Computed values

- tetragonal Be2GeSiP4 (102) surface (I-4, no. 82): r2SCAN+rVV10 specific surface energy 1.38 J/m2
- B20 CoSi (P213): LDA calculated density 7.02 g/cc, decomposition energy (negative if stable) -146 meV per atom, density of states at the Fermi level 0.15 per eV per atom; vs lab value: density 6.6 g/cm³ (cubic)
- triclinic LiNi9O10 (P-1, no. 2): r²SCAN modulus of rigidity (G) 99 GPa, Young modulus 255 GPa
- monoclinic AgGa16Sn7O32 (001) surface (Cm, no. 8): r²SCAN specific surface energy 0.77 J/m2
- orthorhombic ordered GeTe0.8S0.2 (010) surface (Imm2, no. 44): r2SCAN+rVV10 specific surface energy 0.24 J/m2
- rhombohedral BaCu4P2 (0001) surface (R-3m, no. 166): r²SCAN specific surface energy 0.90 J/m2
- orthorhombic PdAsSe (100) surface (Pbcn, no. 60): HSE06, as a correction to r2SCAN+rVV10 IP (HSE06) 5.81 eV, depth of the HSE06 conduction band minimum below the vacuum level 4.70 eV
- orthorhombic RbY2AgS4 (Cmcm, no. 63): r2SCAN+rVV10 calculated density 4.26 g/cc, decomposition energy (negative if stable) 22 meV per atom, cohesive energy of the solid 4.97 eV atom⁻¹
- cubic Ti3Ta3N (Fd-3m, no. 227): r²SCAN modulus of rigidity (G) 52 GPa, Young modulus 141 GPa
- antifluorite dimagnesium germanide, fluorine interstitial defect: r²SCAN (remark: may include the filling of a band) F binding energy (one added atom) 3.40 eV
- PrPt2Zn4 (P42/mnm), (301) surface: r²SCAN specific surface energy 1.28 J/m2
- tetragonal MgHgSn2As4 (114) surface (I-4, no. 82): r2SCAN+rVV10 specific surface energy 0.72 J/m2
- rhombohedral barium zirconium borate (R-3c, no. 167): HSE06 calculated smallest valence-to-conduction band separation at the same k-point 6.15 eV, calculated energy gap including spin-orbit interaction 6.15 eV, calculated density 4.36 g/cc, decomposition energy (negative if stable) -26 meV per atom
- tetragonal ZnSnBi2 (I-42d, no. 122): r²SCAN compression modulus 40 GPa
- triclinic CrIrSb4C6O6F26 (P1, no. 1): r2SCAN+rVV10 compression modulus 12 GPa
- cubic Sc4C3 (I-43d, no. 220), boron at the carbon position: the study of a defect (r2SCAN+rVV10, against HSE06's band edges) ΔEf of the defect at midgap under optimal growth conditions for its formation 0.99 eV